First-principles data

## MoF6 adsorbed on bare rutile TiO2(110), coverage 0.87 per nm², intact
RPBE-D3//r2SCAN+rVV10 results
remark: not checked against measurements; the gap nearly closes, so it's sensitive to the cell and method; depends on the slab's thickness; at best metastable, as a reacted form is lower in r2SCAN+rVV10
adsorbate binding energy Eb (more negative = stronger binding): -0.63 eV

## Mg-substituted ZnO in the zinc blende structure, with a Mg cation site fraction of 25%, relaxed lattice parameters and positions (zero stress), one Zn36Mg12O48 SQS, no configurational averaging
DFT (LDA) results
remark: not checked against measurements
E − Ewz: 19.2 meV per formula unit

## O-precovered Ru(0001) (0.25 ML, hcp sites, 2×2), O atom (bonded to C, and to Ru of the surface; accepting an H bond from O) of intact adsorbed acetylacetone (enol), θ = 0.99 nm⁻²
r2SCAN+rVV10 results
bonded O–C distance: 1.27 Å
d(O–Ru_surf): 2.17 Å
d(H···A) of the H-bond accepted from O: 1.89 Å
vertical distance above the highest heavy atom of the adsorbate-free surface: 1.0 Å

## gas-phase reaction Cu(nacnac)2 → Cu(nacnac) + nacnac, nacnac: N,N'-dimethyl-2,4-pentanediiminato
a collision-limit estimate on r2SCAN-D4//PBE0-D3(BJ) results
remark: not checked against measurements
log10 of an upper bound on the high-pressure rate constant in s⁻¹ at 200 °C: -8.2
log10 of an upper bound on the high-pressure rate constant in s⁻¹ at 300 °C: -3.1
log10 of an upper bound on the high-pressure rate constant in s⁻¹ at 400 °C: 0.5

## amorphous Si3N4, surface groups: 4.3 NH2/nm² + 4.3 NH/nm², reaction Ru(dmbd)(CO)3 → RuC9H10O3(NH2)* (in which the surface's Si-N bond parts, with what it took from the surface in brackets; Ru(dmbd)(CO)3 = tricarbonyl(2,3-dimethylbutadiene)ruthenium), at a gas pressure of 10 Pa, in a 1.16 nm² simulation cell
transition-state theory on optB88-vdW//r2SCAN+rVV10 results
remark: r2SCAN+rVV10 missed its lab check on sticking probabilities; its edge-sharing tetrahedra may be unusually reactive; one patch of a glass that a learned potential made; the slab has a lower form; with estimated vibrations
common logarithm of the forward reaction rate coefficient (per second, from the adsorbed state) at 250 °C: -6.3

## Mg-Ta co-doped h-BN-like AlN (8.33% Mg, 4.17% Ta of cation sites), constrained to be planar, relaxed lattice parameters and positions (zero stress), one Al42Mg4Ta2N48 SQS, no configurational averaging
DFT-r2SCAN results
remark: not checked against measurements
E − Ewz: 174.6 meV per formula unit

## elementary step Me-amd_ads + NH3_ads → HMe-amd_ads + NH2_ads on the (111) facet of Ir, HMe-amd: N,N'-dimethylacetamidine, Me-amd: N,N'-dimethylacetamidinate
harmonic transition-state theory on r2SCAN+rVV10//rev-vdW-DF2 results
remark: the same calculation in rev-vdW-DF2 missed its lab check on barriers
log10 of the forward rate constant in s⁻¹ at 200 °C, per site at unit coverages: 2.5
log10 of the forward rate constant in s⁻¹ at 300 °C, per site at unit coverages: 3.9
log10 of the forward rate constant in s⁻¹ at 400 °C, per site at unit coverages: 4.8
log10 of the reverse rate coefficient in s⁻¹ per surface site at 300 °C, for unit coverages of the reacting species: 10.1

## extra Sb atom in porous organosilicate glass (SiCOH) with two methyl groups to three Si, EF = (E_VBM + E_CBM)/2
DFT-r2SCAN results
remark: not checked against measurements; the glass is a bond-switching model
minimum-energy charge state q: 0.00 e

## amorphous InGaZnO4 of low density (4.75 g/cm³), O atom (of a hydroxyl; neighbours Ga at 1.82 Å (which has 4 O), In at 2.24 Å (6 O); H at 1.006 Å; 1.01 Å from the defect) at interstitial H (charge -1; as a hydroxyl; nearest metals Ga at 2.4 Å, In at 2.5 Å, In at 2.6 Å, In at 2.8 Å and Ga at 3.0 Å)
LAK ΔSCF on r2SCAN geometries results
remark: a learned potential made the glass; it may ionize in a larger cell; metals trap two of the electrons, and in HSE06 such forms are almost never as stable as charge +1; without the cell's charged background, about 0.2 eV higher per unit of positive charge
ΔEB(O 1s) with respect to the pristine-film O average: 0.94 eV

## amorphous HfO2 surface bearing 6.7 OH groups per nm², (cyclopentadienyl)tris(dimethylamido)hafnium adsorbed on a full inhibitor layer of aniline (bound by aniline + OH* → C6H6N* + H2O; 4.2 per nm²), simulation cell cross-section 1.19 nm²
transition-state theory on ωB97M-V//r2SCAN+rVV10 results
remark: not checked against measurements; one patch of a glass that a learned potential made; with estimated vibrations
log10 of the first-order rate constant for molecular desorption in s⁻¹ at 150 °C: 10.3
log10 of the first-order rate constant for molecular desorption in s⁻¹ at 250 °C: 12.0

## interstitial O2 in a-InGaZnO with In:Ga:Zn = 1:3:2, at a void-edge site hosting molecular O2 (S = 1) at q = 0, neither O coordinated to a metal, EF = EC, O2 gas reference
DFT-HSE06 results
remark: a learned potential made the glass; not checked against measurements, and a related check on crystals missed; without dispersion; one site in one model
formation energy in charge state 0: 1.00 eV
formation energy in charge state -1: 0.38 eV
formation energy in charge state -2: -0.78 eV

## a shorted capacitor of tetragonal (P4mm) BaTiO3 (001) between V(001) electrodes, 16 cation planes thick, ending in TiO2 below and BaO above, bcc V strained to fit the film, abrupt single-domain model, polarized away from the top interface, reached by spontaneous reversal from the opposite polarity, planes counted from the interface that the polarization points away from
r2SCAN+rVV10 results
remark: not checked against measurements; the electrode is strained by up to 5.9%
layer-resolved out-of-plane cation–anion polar shift (cation layer 13): 0.10 Å
layer-resolved out-of-plane cation–anion polar shift (cation layer 14): 0.10 Å
layer-resolved out-of-plane cation–anion polar shift (cation layer 15): 0.08 Å
layer-resolved out-of-plane cation–anion polar shift (cation layer 16): 0.01 Å

## bare Si(100), with buckled dimers (p(2×2)), C atom (bonded to 3 H and N; C-N 1.46 Å) of intact adsorbed HfCp(NMe2)3, coverage 0.85 per nm²
PBEsol ΔSCF on r2SCAN+rVV10 geometries results
remark: its lab check passed, but had no case like this; partly dissociated, with a bond stretched by over 18%
C 1s binding energy (referenced to the vacuum level of the adsorbate-free surface, calibrated to one measured line): 290.53 eV

## PtAl (space group P213), free-standing [110] nanowire (d = 0.61 nm), modeled as a periodic Al7Pt7 cell of 14 atoms
DFT-r2SCAN results
remark: this method missed its lab check on elements' work functions; partly reconstructed from the ideal cut
Φ: 4.57 eV

## the gas-phase dissociative electron attachment e⁻ + GeF2Cl2 → GeFCl2 + F⁻
ωB97M-V//ωB97X-D3(BJ) results
remark: not checked against measurements
0 K thermochemical limit for the reaction: 1.79 eV

## cerium-doped ZrO2, monoclinic P21/c polymorph, 6.25% cation-site doping, +1% biaxial strain relative to the polar phase's (111) plane, lowest-energy orientation for this phase, one Zr30Ce2O64 SQS cell
DFT-PBEsol results
remark: not checked against measurements
min(apc, bpc, cpc): 4.968 Å
intermediate edge length of the pseudocubic cell: 5.110 Å
longest pseudocubic lattice parameter: 5.332 Å